Simulation summary

B2LaMo2N2Y (space group #99)
functional: rev-vdW-DF2
density of states within about 0.2 eV of the Fermi energy: 0.238 states/eV per atom